DFT results

Calculations on Sc substituting for Cu in Cu3AsS4 (space group P-43m) (1 in 12) with r2SCAN meta-GGA yield an electronic density of states near the Fermi level (within about 0.4 eV) of 0.332 states/eV per atom.